Calculated properties

Li3CuS2 (P-4m2), temperature: 300, doping: 19
functional: DFT-r2SCAN
conductivity mass of electrons (n = 10¹⁹ cm⁻³, T = 300 K): 0.39 m_e
complexity factor at 300 K under 10¹⁹ cm⁻³ electron doping: 1.8
doping-optimized n-type power factor at 300 K for a 10 fs scattering time: 10.1 μW/(cm K²)
peak thermoelectric power factor (PF) for electrons along the most favorable axis at 300 K with a constant relaxation time of 10 fs: 10.2 μW/(cm K²)
peak σS² along the most favorable axis relative to σS² along the least favorable axis at equal n-type doping (300 K): 1.0
conductivity effective mass m*_c for 10¹⁹ cm⁻³ p-type doping at 300 K: 1.38 m_e

Te3S (P3121), temperature: 300, doping: 19
functional: DFT-r2SCAN
conductivity mass of electrons (n = 10¹⁹ cm⁻³, T = 300 K): 1.08 m_e
complexity factor at 300 K under 10¹⁹ cm⁻³ electron doping: 1.1
peak thermoelectric power factor (PF) for electrons along the most favorable axis at 300 K with a constant relaxation time of 10 fs: 6.9 μW/(cm K²)
conductivity effective mass m*_c for 10¹⁹ cm⁻³ p-type doping at 300 K: 0.54 m_e
N_v*K* for 10¹⁹ holes/cm³ at T = 300 K: 10.9
(S²σ)_max for hole doping along the highest-PF axis (CRTA, τ = 10 fs, T = 300 K): 52.3 μW/(cm K²)

ZnGaBS4 (I-4), temperature: 300, doping: 19
functional: DFT-r2SCAN
conductivity mass of electrons (n = 10¹⁹ cm⁻³, T = 300 K): 0.30 m_e
complexity factor at 300 K under 10¹⁹ cm⁻³ electron doping: 1.5
peak thermoelectric power factor (PF) for electrons along the most favorable axis at 300 K with a constant relaxation time of 10 fs: 6.5 μW/(cm K²)
conductivity effective mass m*_c for 10¹⁹ cm⁻³ p-type doping at 300 K: 1.34 m_e
N_v*K* for 10¹⁹ holes/cm³ at T = 300 K: 5.4
(S²σ)_max for hole doping along the highest-PF axis (CRTA, τ = 10 fs, T = 300 K): 28.7 μW/(cm K²)

LiPN2 (I-42d), temperature: 300, doping: 19
functional: DFT-r2SCAN
conductivity mass of electrons (n = 10¹⁹ cm⁻³, T = 300 K): 0.45 m_e
complexity factor at 300 K under 10¹⁹ cm⁻³ electron doping: 1.0
doping-optimized n-type power factor at 300 K for a 10 fs scattering time: 2.8 μW/(cm K²)
peak thermoelectric power factor (PF) for electrons along the most favorable axis at 300 K with a constant relaxation time of 10 fs: 3.4 μW/(cm K²)
peak σS² along the most favorable axis relative to σS² along the least favorable axis at equal n-type doping (300 K): 1.3
conductivity effective mass m*_c for 10¹⁹ cm⁻³ p-type doping at 300 K: 1.33 m_e

ZnB2S4 (I-4), temperature: 300, doping: 19
functional: DFT-r2SCAN
conductivity mass of electrons (n = 10¹⁹ cm⁻³, T = 300 K): 0.55 m_e
complexity factor at 300 K under 10¹⁹ cm⁻³ electron doping: 1.0
peak thermoelectric power factor (PF) for electrons along the most favorable axis at 300 K with a constant relaxation time of 10 fs: 3.4 μW/(cm K²)
conductivity effective mass m*_c for 10¹⁹ cm⁻³ p-type doping at 300 K: 1.08 m_e
N_v*K* for 10¹⁹ holes/cm³ at T = 300 K: 7.9
(S²σ)_max for hole doping along the highest-PF axis (CRTA, τ = 10 fs, T = 300 K): 43.9 μW/(cm K²)